* reaction CH₃CH(CH₃)OH* → CH₃CH(CH₂)OH* + H* on Rh(111) precovered with 1.3 hfac per nm², 1.57 nm² cell, hfac: hexafluoroacetylacetonate: rev-vdW-DF2 C-H separation at the saddle point for the dissociating bond 1.54 Å, imaginary frequency of the transition state (magnitude, rigid slab) 911 cm⁻¹, q_ads(TS), net Bader charge 0.15 e, ZPE difference between transition state and initial state -0.15 eV